{"compound": "ZrTiO4", "space_group": "Cmcm", "system": "no spin", "method": "r²SCAN+U", "formation enthalpy [eV per atom]": -3.40, "experiment": "ZrTiO4 (Pbcn): formation enthalpy = -2024.1 kJ/mol (298 K)"}